At the DFT-r2SCAN level, a Zn atom (with a share of the trapped electrons; neighbours O at 1.90 and 2.09 Å; nearest metal Zn at 2.62 Å; 1.56 Å from the defect) at an O vacancy (charge 0; the missing O was bonded to 1 Ga and 3 Zn; nearest metals Zn at 1.6 Å, Zn at 1.6 Å, Zn at 1.9 Å, Ga at 2.2 Å and Ga at 3.2 Å) in amorphous GaZnO_x (Ga/Zn = 1/1) (remark: a learned potential made the glass) shows a number of s electrons gained within the atom's sphere on introducing the defect of 0.06.

According to DFT-r2SCAN, a Zn atom (with a share of the trapped electrons; neighbours O at 1.96, 2.06 and 2.16 Å; nearest metal Ga at 2.33 Å; 1.83 Å from the defect) at an O vacancy holding one H (charge -1; as H on metal; the missing O was bonded to 1 In, 1 Ga and 2 Zn; nearest metals Ga at 1.8 Å, Zn at 1.8 Å, In at 2.4 Å, Zn at 2.4 Å and Ga at 2.6 Å) in amorphous multicomponent oxide with In, Ga and Zn cations in a mole ratio of 3:2:1 (remark: a learned potential made the glass; it may ionize in a larger cell; metals trap two of the electrons, and in HSE06 such forms are almost never as stable as charge +1) has a number of s electrons gained within the atom's sphere on introducing the defect of 0.08.

At the DFT-r2SCAN level, an In atom (with a share of the trapped electrons; neighbours O at 2.13, 2.16, 2.16 and 2.17 Å; nearest metal In at 3.06 Å; 2.77 Å from the defect) at interstitial H (charge -1; as a hydroxyl; nearest metals Ga at 2.4 Å, In at 2.8 Å, Ga at 2.9 Å, Ga at 3.1 Å and Ga at 3.4 Å) in amorphous InGaO_x (In/Ga = 1/2) (remark: a learned potential made the glass; metals trap two of the electrons, and in HSE06 such forms are almost never as stable as charge +1) shows a number of s electrons gained within the atom's sphere on introducing the defect of 0.06.

At the DFT-r2SCAN level, a Zn atom (with a share of the trapped electrons; neighbours O at 1.89, 1.95 and 2.11 Å; nearest metal Ga at 2.45 Å; 1.95 Å from the defect) at an O vacancy (charge 0; the missing O was bonded to 1 In, 1 Ga and 2 Zn; nearest metals Ga at 1.3 Å, Zn at 1.8 Å, Zn at 1.9 Å, In at 2.4 Å and In at 3.3 Å) in amorphous multicomponent oxide with In, Ga and Zn cations in a mole ratio of 2:3:1 (remark: a learned potential made the glass) shows a number of s electrons gained within the atom's sphere on introducing the defect of 0.08.